At the B2GP-PLYP-D3(BJ)//ωB97X-D3(BJ) level, the gas-phase dissociative electron attachment e⁻ + SiCl(SH) → SiCl⁻ + SH (remark: not checked against measurements) shows a thermochemical threshold at 0 K of 2.43 eV. According to r²SCAN+rVV10, the reaction Mo(CO)6 → Mo(CO)5* + CO* at a full inhibitor layer of butyltrihydroxysilane (bound by Si(nBu)(OH)3 → SiC4H11O3* + ½ H2; 5.4 per nm²), less one molecule per cell, on bare W(110) (1.48 nm² cell) (remark: not checked against measurements; other bonds change too; the inhibitors move aside, over an unknown barrier; the reference layer relaxed to a lower form) has a reaction energy from the separated reactants to the adsorbed products of 0.33 eV. According to PBEsol (partly with r²SCAN force constants) + T-matrix and Boltzmann transport, a platinum dopant on a magnesium site (PtMg) in MgO (magnesium oxide) (space group Fm-3m) (neutral defect with 2 unpaired electrons, concentration 1 × 10²⁰ cm⁻³) (remark: the same calculation in r2SCAN missed its lab check; leaves out scattering by the defect's spin or reorientation) has a lattice thermal conductivity at room temperature with a boundary scattering length of 20 nm of 17.1 W/m·K, a lattice thermal conductivity at room temperature with a boundary scattering length of 100 nm of 25.5 W/m·K and a lattice thermal conductivity at room temperature with a boundary scattering length of 1000 nm of 31.6 W/m·K. According to PBEsol on r²SCAN+rVV10 geometries, the short-circuited W(110)/Pca2_1-Hf0.5Zr0.5O2(001)/W(110) heterostructure (8 cation layers thick, ordered alloy, bcc W strained to match the film, abrupt interfaces, single domain, polarization relative to cubic fluorite, 1/2 extra N per outermost cation at the top interface, P pointing toward that interface) (remark: not checked against measurements) has an out-of-plane internal field E_int in the film (positive if parallel to the polarization) of 1.3 MV/cm. At the HISS level, a molybdenum dopant on a silicon site (MoSi) in 4H-silicon carbide (at the k site of Si, total magnetic moment 0 μ_B for q = +2 and 1 μ_B for q = +1) (remark: this method missed its lab check) shows a (+2/+1) CTL above the VBM of 0.58 eV and a (+2/+1) CTL below the CBM of 3.10 eV. At the LDA level, parallel bilayer InSe at the midpoint of the sliding path from AbbA BccB to AbbA CaaC (stacking listed bottom to top, anions in uppercase, under an out-of-plane electric field D/ε0, positive pointing up, fixed atomic positions) (remark: not checked against measurements) shows an energy relative to AbbA BccB stacking at -2 V/nm of 21.25 meV per unit cell, an energy relative to AbbA BccB stacking at -1 V/nm of 21.23 meV per unit cell, an energy relative to AbbA BccB stacking at -0.4 V/nm of 21.20 meV per unit cell, an energy relative to AbbA BccB stacking at 0 V/nm of 21.16 meV per unit cell, an energy relative to AbbA BccB stacking at 0.4 V/nm of 21.11 meV per unit cell and an energy relative to AbbA BccB stacking at 1 V/nm of 21.02 meV per unit cell. At the r²SCAN with half a core hole level, an O atom (neighbours Ga at 1.87 Å (which has 4 O), Zn at 1.98 Å (4 O), Zn at 2.07 Å (4 O), In at 2.20 Å (6 O)) in InGaZnO4 (amorphous, quench rate = 270 K/ps) (defect-free, melt-quenched sample 1, broadened by 1 eV, energy scale aligned to the experimental peak of ZnO) (remark: such values missed their lab check; a learned potential made the glass) shows an E_onset (O K-edge, σ = 0.25 Mb) of 532.31 eV, an O K-edge XAS centroid (528–548 eV) of 538.82 eV and an O K-edge absorption peak energy (single peak) of 538.2 eV. According to ωB97M-V//ωB97X-D3(BJ), gaseous WEtF5 (name: ethylpentafluorotungsten) (remark: not checked against measurements) has a vertical ionisation energy (VIE) of 11.14 eV, an ionization energy (adiabatic) of 9.70 eV, an electron affinity at the fixed neutral geometry of 2.35 eV, an adiabatic electron affinity of 2.90 eV and an anion vertical electron detachment energy (VEDE) of 3.49 eV. At the HSE06 on r²SCAN+rVV10 geometries level, Fe-for-Ga substitution at the (10-10) 180° domain wall of wurtzite-structure GaN (IDB*-type inversion domain wall (zigzag), defect in the 0 charge state, areal defect density 1/99 Å⁻², flat-wall migration) (remark: not checked against measurements) shows a domain-wall step barrier through the defect, easier direction of 3.248 eV, an energy barrier for the domain wall to step through the defect in the harder direction of 3.305 eV, an overall DW propagation barrier across the defect site (easier direction) of 3.492 eV, an E_a for domain-wall motion past the defect (overall, hard direction) of 3.497 eV and a barrier to domain-wall motion in the defect-free reference, same wall area of 3.425 eV. According to r²SCAN, Al at the (10-13)[1-210] symmetric tilt grain boundary in hcp Ru (substituting for Ru 3.6 Å from the boundary plane, one solute atom per 0.67 nm²) (remark: this method missed its lab check) has an E_seg vs. substitutional solute in bulk Ru (E_seg < 0: segregation favored) of -0.01 eV. At the PBEsol level, TiO2:Hf (rutile, 1 Hf_Ti in 8 f.u.) ((110) film clamped to the lattice of IrO2, space group Imm2) (remark: not checked against measurements; functionals give different space groups; for one orientation of the dopants) shows a strain energy E_strain relative to the zero-stress cell of 115.5 meV per formula unit, an average biaxial stress (+ tensile, − compressive) of 2.9 GPa, an in-plane strain ε_a imposed through the basal lattice constant (tensile > 0) of -3.42 % and an in-plane strain ε_c imposed through lattice constant c (tensile > 0) of 5.98 %. At the r²SCAN+rVV10 level, polar orthorhombic Hf0.5Zr0.5O2 (space group Pca2_1) with 3.12% of the cations replaced by La and 3.12% by Ta (fully relaxed, single Hf15Zr15LaTaO64 SQS) (remark: not checked against measurements) shows a mean electronic dielectric constant of 4.92.